Simulation summary

## double perovskite Ba₂MgWO₆
r²SCAN results
average net Bader charge per Ba atom: 1.59 e
average net Bader charge per Mg atom: 1.77 e
average net Bader charge per W atom: 3.10 e
average net Bader charge per O atom: -1.34 e

## Y₃Ru₃Ga₈ (Immm)
r²SCAN results
Y 4d projected DOS at the Fermi level (states/eV per Y atom): 0.43
Ru 4d projected DOS at the Fermi level (states/eV per Ru atom): 0.76
Ga 4s projected DOS at the Fermi level (states/eV per Ga atom): 0.033
Ga 4p projected DOS at the Fermi level (states/eV per Ga atom): 0.23

## EuMgRh (P-62m)
r²SCAN results
Mg quadrupolar coupling magnitude: 3.07 MHz
highest-frequency Mg NQR line: 0.903 MHz

## CaNi₂In (Pmma)
r²SCAN results
avg. Bader vol. (Ca): 13.7 Å^3
avg. Bader vol. (Ni): 14.9 Å^3
avg. Bader vol. (In): 28.2 Å^3

## HfRhAs (Pnma)
HSE results
calculated E_g^SOC: 0.00 eV

## FeCu2Zn (P4mm)
r²SCAN results
unscreened Drude plasma frequency ħω_p: 6.70 eV
lowest plasmon excitation energy: 11.76 eV
quasi-static Q_LSPR (−ε_1/ε_2) at 633 nm: 0.68
solar energy absorption of an opaque layer: 31 %
fraction of daylight transmitted by a 10-nm-thick film: 35 %
spectral extent of optical hyperbolicity: 0.00 eV

## NaLaUS₄ (Imma)
r2SCAN+rVV10 results
unsigned on-site spin magnetic moment (U, w/ SOC): 1.78 Bohr magnetons
total m_s (with SOC): 1.90 μB per formula unit

## Ti4CuZn3 (P4/mmm)
r²SCAN results
Weiss constant θ: 280 K

## CuAg7Zn4 (P-1)
r²SCAN results
Cu 3d electron count per atom (filled states): 9.8
barycentre of the filled part of the Cu 3d band referenced to the Fermi energy: -2.75 eV
Ag 4d electron count per atom (filled states): 9.9
barycentre of the filled part of the Ag 4d band referenced to the Fermi energy: -5.13 eV
Zn 3d electron count per atom (filled states): 10
barycentre of the filled part of the Zn 3d band referenced to the Fermi energy: -7.74 eV

## C₁₄H₁₃N₅O₅ (P-1)
HSE results
calculated minimum vertical gap between the valence and conduction bands: 2.62 eV
calculated E_g^SOC: 2.57 eV

## NaAu₃HfTe₄ (P-43m)
r2SCAN with spin–orbit coupling results
energy separation between the VBM and the split-off band: 0.17 eV
valence-band spin splitting Δ_v: 0.00 meV
CB spin splitting: 0.00 meV

## Sr₂Pd₂Bi (C2/c)
r2SCAN+rVV10 results
Pd quadrupolar coupling magnitude: 227 MHz
highest-frequency Pd NQR line: 65.8 MHz
bismuth electric field gradient (V_zz): 30.0 ×10²¹ V/m²
bismuth electric field gradient (EFG) asymmetry parameter: 0.32
Bi quadrupolar coupling magnitude: 306 MHz
highest-frequency Bi NQR line: 50.6 MHz

## V₆PdAl (Pm-3)
r²SCAN results
volume per atom: 13.8 A^3/atom

## LiRaPO₄ (P31c)
HSE results
calculated minimum vertical gap between the valence and conduction bands: 6.06 eV
calculated E_g^SOC: 6.01 eV
calculated lowest direct energy gap with spin–orbit effects: 6.01 eV

## Ti₃Nb₂B₆ (Cmmm)
r²SCAN results
elastic constant C11: 564 GPa
elastic constant C12: 90.8 GPa
elastic constant C13: 131 GPa
elastic constant C22: 514 GPa
elastic constant C23: 135 GPa
elastic constant C33: 447 GPa

## Ge₂SiO₆ (Ibam)
r²SCAN results
shortest Si–O distance: 1.63 Å
shortest Ge–O distance: 1.73 Å

## MgGeN2 (I-42d)
r²SCAN results
shear modulus G: 87.1 GPa
modulus of elasticity in tension: 222 GPa
Poisson ratio: 0.27
density: 4.43 g/cc
inverse volume compressibility: 163 GPa
elastic anisotropy (universal index): 2.0
experimental value: MgGeN2 (Pna21): density = 4.41 g/cm³ (X-ray density, X-ray powder diffraction)

## Rb₂Pa(IO₃)₆ (R-3)
r²SCAN results
avg. Bader vol. (Rb): 26.1 Å^3
avg. Bader vol. (Pa): 17.8 Å^3
avg. Bader vol. (I): 17.9 Å^3
avg. Bader vol. (O): 16.6 Å^3

## SrPt₄As₆ (C2/c)
r2SCAN shifted to the HSE06 gap results
index of refraction at 589 nm approximately perpendicular to the bc-plane: 4.67
principal index of refraction at λ = 589 nm with vibration direction 7° from c: 5.01
index of refraction for b-polarized light (589 nm): 5.04

## HfCoAl3 (Pnma)
r²SCAN results
avg. Bader vol. (Hf): 17.1 Å^3
avg. Bader vol. (Co): 28.7 Å^3
avg. Bader vol. (Al): 10.7 Å^3

## C₃₆H₁₆F₁₀O₂ (P-1)
r2SCAN+rVV10 results
DOS effective mass m_d* of the conduction band: 3.2 m_e
effective density of states for electrons at T = 300 K: 1.5e+20 cm⁻³
E_CB2 − E_CB1: 0.17 eV
hole effective mass: 15 m_e
m*_DOS,h: 11 m_e
N_v at 300 K: 9.6e+20 cm⁻³

## ZnVO(SeO₃)₂ (P2₁/c)
r2SCAN+U results
O 2p electron count per atom (filled states): 4.8
O 2p-band center vs. VBM (occupied states): -3.86 eV

## Hf₄AlGe (P4/mcc)
r²SCAN results
Ge 4p electron count per atom (filled states): 3.0
barycentre of the filled part of the Ge 4p band referenced to the Fermi energy: -3.17 eV

## Ag₃CuCl₄ (I-42m)
HSE results
calculated minimum vertical gap between the valence and conduction bands: 2.09 eV
calculated E_g^SOC: 1.92 eV